CsCl-type ThSe (110), 10.2 Å thick film by DFT-HSE06 → DOS near EF (about ±0.2 eV) 0.768 states/eV per atom
Pt2ZnGa2 (100) (space group P4/mbm), 3.5 Å thick film by DFT-PBEsol → DOS near EF (about ±0.2 eV) 0.668 states/eV per atom
CaSc4Zn5 (110) (space group P4/mmm), 9.5 Å thick film by DFT-HSE06 → DOS near EF (about ±0.2 eV) 0.707 states/eV per atom
AlB2, (11-20) film, about 8 Å thick by DFT-HSE06 → DOS near EF (about ±0.2 eV) 0.148 states/eV per atom
MnCu4S5 (100) (space group I-4), 8.1 Å thick film by vdW-DF2 → DOS near EF (about ±0.2 eV) 0.339 states/eV per atom, spin polarization around the Fermi energy 59.87 %, highest spin magnetic moment among all atomic sites 1.430 μ_B
ordered InP0.5Sb0.5 (010) (space group P21/m), 5.5 Å thick film by DFT-r2SCAN → DOS near EF (about ±0.2 eV) 0.505 states/eV per atom
Hf2TiC2 (space group C2/m) by DFT-r2SCAN → DOS near EF (about ±0.2 eV) 0.342 states/eV per atom
Y3Cu4Zn2 (110) (space group C2/m), 11.6 Å thick film by HISS → DOS near EF (about ±0.2 eV) 0.579 states/eV per atom